ZrC (space group Fm-3m, #225), tensile loading in the [110] direction, uniaxial stress state | r2SCAN | d(Zr–C) of the most stretched bond at tensile strain ε = 0%: 2.356 Å | d(Zr–C) of the most stretched bond at tensile strain ε = 1%: 2.365 Å | d(Zr–C) of the most stretched bond at tensile strain ε = 2.5%: 2.379 Å | d(Zr–C) of the most stretched bond at tensile strain ε = 5%: 2.405 Å | d(Zr–C) of the most stretched bond at tensile strain ε = 7.5%: 2.431 Å | d(Zr–C) of the most stretched bond at tensile strain ε = 10%: 2.458 Å